Task: estimate the HSE06 on r2SCAN geometries result for an added Co atom in organosilicate glass (SiCOH), methyl-to-silicon ratio 2:3 (charge state +2, E_F at midgap, averaged over the lowest-energy site of each cell) (remark: not checked against measurements; the glass is a bond-switching model).
Answer: solution energy relative to an isolated Co atom -0.31 eV

Q: What does HSE give for an O vacancy near the interface of amorphous HfO2 on amorphous In3GaZn2O8 (0.5 Å into the amorphous In3GaZn2O8 from interface 2) (remark: one site in one model; shallow levels aren't counted; the defect moves or rebonds away from this site; a lower structure may be missing)?
A: The thermodynamically stable charge state for all Fermi levels in the gap of amorphous In₃GaZn₂O₈ is 2 e.

Q: What does one-shot HSE06 on r2SCAN+rVV10 orbitals and geometries give for a slab model of the orthorhombic Pca21 HfO₂ (011) surface (free-standing, 12 cation layers) (polar axis [001], adsorbed species: OH⁻ (positive face) and H⁺ (negative face), 1 each per 37 Å²) (remark: not checked against measurements; sensitive to the arrangement of H)?
A: The ionization energy shift with respect to the bare film (referenced to the bulk band edge, average of both faces) is 0.13 eV.

Q: What does GGA-PBEsol give for the jump of one solute W atom into a neighboring Al vacancy in Al (space group Fm-3m) (2.83 Å jump with fractional vector 0, 0.5, 0.5) (remark: not checked against measurements)?
A: The energy barrier E_b is 2.15 eV.

Q: What does transition-state theory on r2SCAN+rVV10 give for tricarbonyl(cycloheptatriene)molybdenum adsorbed on a full inhibitor layer of bis(dimethylamino)dimethylsilane (bound by SiMe2(NMe2)2 + H* → SiC4H12N* + C2H7N; 1.8 per nm²), less one molecule per cell, on amorphous Al2O3 with 7.2 OH per nm² (1.11 nm² cell) (remark: not checked against measurements; one patch of a glass that a learned potential made; the slab has a lower form; with estimated vibrations)?
A: The Arrhenius activation energy of molecular desorption at 250 °C is 1.10 eV, the log₁₀ of the Arrhenius prefactor for desorption of the intact molecule, in s⁻¹, at 250 °C is 19.2, the log10(k_des/s⁻¹) for molecular desorption at 150 °C is 6.2, the log10(k_des/s⁻¹) for molecular desorption at 250 °C is 8.7 and the log10(k_des/s⁻¹) for molecular desorption at 350 °C is 10.4.

Q: What does rev-vdW-DF2 give for an ordered monolayer of the alkyne C20H38 (R-C≡CH → RCC* + ½ H2, R = octadecyl) on clean Mo(110) (3.58 molecules/nm², 1 per cell) (remark: this kind of calculation missed its lab check; such changes were mostly too negative)?
A: The Φ_coated − Φ_uncoated is -0.88 eV.

Q: What does ωB97M(2)//PBE0-D3(BJ) give for the gas-phase reaction Ru(CO)4(thf) → Ru(CO)4 + THF (thf: tetrahydrofuran) (remark: this method missed its lab check)?
A: The bond strength as the dissociation enthalpy at T = 298 K is 68.6 kJ/mol.

Q: What does one-shot HSE06 on r2SCAN+rVV10 orbitals and geometries give for free-standing rs-AlN(110) (bulk space group Fm-3m, thickness of 6 cation layers) (nothing adsorbed on either face) (remark: this method missed its lab check; the k-mesh can miss a band edge)?
A: The average bulk-referenced IP of the two surfaces is 6.16 eV.

Task: estimate the r2SCAN + SOC + Boltzmann transport with a constant mean free path result for diruthenium phosphide (space group Pnma) (r2SCAN cell and atomic positions, with c > a > b) (remark: not checked against measurements).
Answer: transverse orbital magnetoresistance ratio averaged over three axes for field times mean free path of 100 T nm 2.8 %, transverse orbital magnetoresistance ratio averaged over three axes for field times mean free path of 1000 T nm 68 %, orbital contribution to the longitudinal magnetoresistance at Bλ = 100 T nm, averaged over x, y and z 0.99 % and orbital contribution to the longitudinal magnetoresistance at Bλ = 1000 T nm, averaged over x, y and z 15 %

Task: estimate the LAK on r2SCAN geometries result for a Ga atom (bonded to 4 O; 2.50 Å from the defect) at interstitial H (charge -1; as a hydroxyl; nearest metals Ga at 2.5 Å, In at 2.7 Å, In at 2.9 Å, In at 2.9 Å and Zn at 3.0 Å) in amorphous InGaZnO₄ (a-InGaZnO₄) (remark: such values missed their lab check; a learned potential made the glass; it may ionize in a larger cell; metals trap two of the electrons, and in HSE06 such forms are almost never as stable as charge +1; includes a lasting rearrangement of the glass).
Answer: gallium-71 quadrupolar coupling C_Q -23.2 MHz

Task: estimate the ωB97X-D3(BJ) result for gaseous SbOF2⁺ (triplet, cation of: difluorooxoantimony) (remark: a ground state's spin is unsure).
Answer: Sb Hirshfeld charge 1.07 e, O Hirshfeld charge 0.26 e, partial charge per F atom (Hirshfeld) -0.17 e, Hirshfeld spin population ρ_spin(Sb) 0.01, Hirshfeld spin population ρ_spin(O) 1.98 and Hirshfeld atomic spin population of each F 0.01

Q: What does r²SCAN give for an extra Mo atom in amorphous W50Si20N30 (relaxed from the largest voids, mean over sites) (remark: a learned potential made the glass)?
A: The Bader partial charge of molybdenum at the transition state of the lowest-activation-energy hop is 0.63 e, the QTAIM atomic volume of Mo at the saddle point of the hop with the smallest migration barrier is 14.5 Å3, the Mo magmom at the transition state of the easiest hop is 0.0 μ_B and the d_NN(Mo) at the saddle point of the lowest-barrier hop is 2.08 Å.

Q: What does HSE give for antimony adatom on a free-standing trigonal-prismatic (2H) WS₂ monolayer?
A: The stable charge state at midgap Fermi level is 0.00 e, the most positive stable charge state is 1 e and the most negative stable charge state is 0.00 e.

Task: estimate the PBE0-D3(BJ)//ωB97X-D3(BJ) result for gaseous Al(O2CH) (name: (formato)aluminium) (remark: not checked against measurements).
Answer: IP_vert 8.49 eV and adiabatic ionization energy (AIE) 8.19 eV

Q: What does RPBE//rev-vdW-DF2 give for an adlayer of C6H6 on Si-terminated C49-TiSi2(021) (axes a < c < b) (1.9 nm² cell) (remark: not checked against measurements; the surface itself rearranges; at best metastable in rev-vdW-DF2; a forced packing, past saturation)?
A: The mean adsorption energy per adsorbate at 3.2 per nm² (negative values mean binding) is 0.76 eV.

Task: estimate the scalar-relativistic CCSD(T) result for an isolated neutral Nb–Tl atom pair (lowest electronic state found, relative to the separated-atom limit) (remark: not checked against measurements; less sure, as one determinant describes the pair poorly).
Answer: interaction potential at an internuclear distance of 0.35 Å 11107.0 eV

Task: estimate the PBE0-D3(BJ)//ωB97X-D3(BJ) result for the gas-phase dissociative electron attachment e⁻ + SiMe2F(NHSiMe3) → SiMeF(NHSiMe3) + CH3⁻ (remark: not checked against measurements).
Answer: E_th (thermochemical, 0 K) 4.00 eV

Q: What does transition-state theory on ωB97M-V//r2SCAN+rVV10 with a CCSD(T) cluster correction give for the reaction Si-H* + ZrCl4 → Si-ZrCl3* + HCl (ligand exchange on a hydrogen-ended surface) on H:Si₀.₅Ge₀.₅(100)-2×1 (two H per dimer, one on each atom) (1.22 nm² supercell) (remark: not checked against measurements; one random arrangement of the alloy; the products lie above the transition state)?
A: The base-10 logarithm of the per-site rate (s⁻¹, per free site) of barrier crossing from the gas at 1 Torr and 100 °C is -13.8, the base-10 logarithm of the per-site rate (s⁻¹, per free site) of barrier crossing from the gas at 1 Torr and 200 °C is -10.5, the base-10 logarithm of the per-site rate (s⁻¹, per free site) of barrier crossing from the gas at 1 Torr and 300 °C is -8.2, the base-10 logarithm of the per-site rate (s⁻¹, per free site) of barrier crossing from the gas at 1 Torr and 400 °C is -6.7, the log10 of the rate constant in s⁻¹ from the adsorbed state at 100 °C is -9.9 and the log10 of the rate constant in s⁻¹ from the adsorbed state at 200 °C is -5.0.

Q: What does scalar-relativistic r2SCAN give for an isolated neutral Ca–Te atom pair (lowest-energy spin-unrestricted solution found)?
A: The ⟨S²⟩ at 0.6 Å is 2.01, the ⟨S²⟩ at 0.7 Å is 2.01, the ⟨S²⟩ at 0.8 Å is 2.01, the ⟨S²⟩ at 0.9 Å is 2.00, the ⟨S²⟩ at 1 Å is 2.01 and the ⟨S²⟩ at 1.1 Å is 2.01.

Q: What does PBE0-D4//rev-vdW-DF2 give for the sublimation Zr2(acac)2(OiPr)6(s) → Zr2(acac)2(OiPr)6(g) (molecular solid, P1̄, 1 f.u. per primitive cell) (remark: the same calculation in rev-vdW-DF2 missed its lab check on differences between like compounds; the volume may be wrong, to judge by measurements)?
A: The static sublimation energy without vibrational contributions is 134.6 kJ/mol, the enthalpy of sublimation at 298 K is 132.9 kJ/mol and the static sublimation energy (D4 dispersion term only) is 168.6 kJ/mol.

Q: What does r2SCAN+rVV10 give for an isolated Mo adatom on Rh(100) (remark: the program warned about an electronic state)?
A: The energy change on exchange with a surface atom is -0.539 eV.

Task: estimate the DFT-LDA result for Yb-substituted m-phase HfO₂ (P21/c) with an Yb cation fraction of 12.5% and a compensating O-vacancy fraction of 3.12% (0 GPa, Hf₂₈Yb₄O₆₂ quasirandom supercell, single configuration) (remark: not checked against measurements; 4f levels left out).
Answer: calculated band gap (counting any defect levels) 3.60 eV

Q: What does rev-vdW-DF2 give for MoO(OH)Cl₂_ads → MoO₂Cl₂_ads + H_ads on silicon-terminated Mo₃Si(110) (remark: this method missed its lab check)?
A: The reaction barrier measured from the adsorbed reactant is 1.16 eV.

Q: What does rev-vdW-DF2 give for SiHCl₃* -> SiCl₃* + H* on PtSi(011) with Si termination, in the b < a < c setting (remark: not checked against measurements)?
A: The reaction energy for separately adsorbed reactants and products is -1.34 eV.